RhPt2Al3 (space group P4/mmm), (110) surface, 4.1 Å film; HSE06; calculated band gap 0.0 eV
(010)-oriented Ba₂SrTaO₆ surface (space group C2/m, No. 12), 6.0 Å film; LDA (remark: doubtful: it includes the strain energy of another functional's geometry); specific surface energy 1.0 J/m²
Y2CBr2 (space group R-3m), sheet, 3 layers; rVV10; EA 4.9 eV
TaW₂Co₁₂ (space group I4/m, No. 87); PET-OMat-S (machine-learned potential); single-crystal elastic constant C44 148.6 GPa; maximum zone-centre phonon frequency ω_max of the modelled cell 255.2 1/cm; energy of mixing ΔE_mix (reference states: TaCo₄ and WCo₄, both in space group I4/m) -0.653 meV/atom; Hill-averaged Poisson ratio 0.286; longitudinal sound velocity vl (polycrystalline) 5.333 km s⁻¹; vt (polycrystal) 2.918 km s⁻¹